DFT results

W(110) (clean surface), MoO2Cl2 adsorbed on a full inhibitor layer of aniline (bound by aniline → C6H6N* + ½ H2; 2.0 per nm²), surface cell area 1.48 nm²
functional: r²SCAN+rVV10
shortest O–W distance between the molecule and the surface (O in the molecule, W in the surface): 2.02 angstrom
shortest Mo–W distance between the molecule and the surface (Mo in the molecule, W in the surface): 2.61 angstrom
height of the precursor Mo atom above the topmost heavy atom of the undisturbed layer: -0.1 angstrom
net Bader charge of the adsorbed molecule: -1.93 e